{"formula": "MgCd7SSe7", "sg": "P3m1", "xc": "M05-2X", "computed band gap [eV]": 4.03}